trigonal V₃ReW₂P₆ (P-31m) / RPA@r²SCAN / ΔH_mix relative to VWP₂ (P-3m1) and VReP₂ (P-3m1): -1.067 meV per atom